Simulation summary

In3GaS6 [I41/amd]
functional: DFT-r2SCAN
density: 4.42 g/cm³
energy above competing phases: 23 meV/atom
cohesive energy: 3.54 eV/atom

BiNb$_3$O$_{10}$ [P$\bar{1}$]
functional: DFT-r2SCAN
bulk modulus: 115 GPa

Li2TiTaAl4 [P4/mmm]
functional: DFT-r2SCAN
density: 4.76 g/cm³
energy above competing phases: 58 meV/atom
cohesive energy: 4.03 eV/atom
states at Fermi level: 0.22 per eV per atom

CuPtS2 [Pmmm]
functional: DFT-r2SCAN
density: 7.27 g/cm³
energy above competing phases: 78 meV/atom
cohesive energy: 4.21 eV/atom
states at Fermi level: 0.33 per eV per atom

AgSbTe2 [P4/mmm], (111) surface
functional: r²SCAN+rVV10
remark: perhaps lowered by a distortion
surface energy: 0.40 J/m2

BaMg$_3$Ga$_2$Ge$_2$O$_{10}$ClF [P2$_1$]
functional: DFT-r2SCAN
density: 4.38 g/cm³
energy above competing phases: 20 meV/atom
cohesive energy: 5.10 eV/atom

GdLu2H3O3 [Imm2]
functional: DFT-r2SCAN
density: 8.70 g/cm³
energy above competing phases: 7 meV/atom
cohesive energy: 5.58 eV/atom

Sc$_2$Te$_3$ [Fddd]
functional: DFT-HSE06
calculated least direct gap: 0.60 eV
calculated band gap with spin-orbit coupling: 0.25 eV

Ba$_3$Y$_4$O$_9$ [R3], (02$\bar{2}$7) slab
functional: DFT-r2SCAN
surface energy: 1.02 J/m2

TaNbWRe [F-43m]
functional: DFT-r2SCAN
density: 16.21 g/cm³
cohesive energy: 7.74 eV/atom
states at Fermi level: 0.438 per eV per atom

Ni$_2$Sn$_5$ [P4/nmm]
functional: DFT-r2SCAN
volume: 21.4 Å³/atom

CuReO$_4$ [P2/c]
functional: r²SCAN+U+rVV10
magnetic moment: 0.00 μB/atom